Calculated properties

crystal & case & method & remark & impurity segregation energy from substitutional solution in bulk molybdenum, energetically most favourable site (negative if bound) [eV] \\
\hline
bcc Mo Σ5 (310)[001] symmetrical tilt grain boundary with Zr impurity & one impurity atom per 0.78 nm² & r²SCAN & this method missed its lab check & -0.47 \\